According to rev-vdW-DF2, the band of the O-H stretch of hydrogen-bonded OH bonded to Hf and Si (one mode per cell) at the reacting site before the step O-HfBr3* + H2S → O-HfBr2(SH)* + HBr (earlier: HfBr4 binds at O-H and loses Br as HBr) on OH-terminated α-cristobalite SiO2(101) with 4.9 single Si-OH groups per nm² (A_cell = 1.6 nm²) (remark: not checked against measurements) has an IR intensity per cell from the dynamic dipole normal to the surface of 1.8 km/mol.